DFT results

When an Al–N defect pair (Al(Zn)–N(O)) in zinc oxide (ZnO) (charge 0, atom: N with 1 Al at 1.81 Å and 3 Zn at 1.94 to 1.95 Å, part of the defect) is calculated with PBEsol ΔSCF on r2SCAN geometries (remark: such values missed their lab check), the N 1s core-level shift with respect to N_O in the -1 charge state is 0.63 eV.